DFT results

Within GAM, ordered Ga0.2Al0.8Sb [R3m, rhombohedral] is found to have a direction-averaged hole mass mh (harmonic mean) of 0.097 m₀.

GaInCu2O4 [Pnnm, orthorhombic] was studied in GGA-PBEsol (remark: doubtful), where its direction-averaged hole mass mh (harmonic mean) equals 2.901 m₀.